[r2SCAN] tantalum carbide (Fm-3m, No. 225), unsupported Ø 1.04 nm nanowire with [110] axial orientation, made, 24 atoms per repeat, as Ta12C12, in a competing spin state with moments of up to 0.11 μB that sum to 0.19 μB: energy per 24-atom cell relative to the nonmagnetic state = 0.00 eV
[PBEsol on rescaled r²SCAN geometries] tantalum phosphide (I4_1md, No. 109), unsupported Ø 1.2 nm nanowire with [100] axial orientation, made, 24 atoms per repeat, as Ta12P12, in a competing spin state with moments of up to 0.16 μB that sum to 0.17 μB (remark: functionals differ widely on its moments): total energy per 24-atom cell referenced to the spin configuration whose moments reach 0.19 μB and add up to 0.46 μB = 0.021 eV